Simulation summary

According to PBEsol on HSE06 geometries, a complex of a Ta atom occupying a Hf lattice site and a Ga atom occupying a Hf lattice site in ZrHfO4 (Pc) (polar orthorhombic phase, Hf and Zr in alternate (001) planes, charge -1, spin 1/2, about C1 symmetry, nucleus: Hf with 7 O at 2.04 to 2.26 Å, 3.77 Å from the atom with the most spin) (remark: hardly checked against measurements for such a metal; the isotropic part lacks core polarization) has an A_iso(¹⁷⁷Hf) of 2.88 MHz and a ¹⁷⁷Hf anisotropic hyperfine parameter b (A∥ = a + 2b) of 0.55 MHz.